monoclinic intermetallic Cr3Ir2Au2 (P2/m) by DFT (r2SCAN) -> B_0 175 GPa
rhombohedral rubidium strontium chloride (RbSrCl3) (R-3) by r2SCAN+rVV10 -> B_0 18 GPa